Simulation summary

Ca5B3N6 in Im-3m
functional: r²SCAN+rVV10
total magnetic moment per atom: 0.00 Bohr magnetons per atom

TaTeSe in Pmma
functional: r²SCAN+D4
total magnetic moment per atom: 0.00 Bohr magnetons per atom

calcium hexaborate (CaB6O10) in P1
functional: r2SCAN meta-GGA
total magnetic moment per atom: 0.00 Bohr magnetons per atom

Y3BiSe2S4 in P21/m
functional: r²SCAN+D4
total magnetic moment per atom: 0.00 Bohr magnetons per atom

Rb3CuCl5 in P-1
functional: r²SCAN+rVV10
remark: the magnetic order is undecided
total magnetic moment per atom: 0.11 Bohr magnetons per atom

Ba3CuCoVO8 in Cm
functional: r2SCAN meta-GGA
total magnetic moment per atom: 0.00 Bohr magnetons per atom

NaTlSe2 in I4/mcm
functional: r²SCAN+rVV10
total magnetic moment per atom: 0.00 Bohr magnetons per atom

ScTi4Si3 in Cmcm
functional: DFT (PBE)
total magnetic moment per atom: 0.00 Bohr magnetons per atom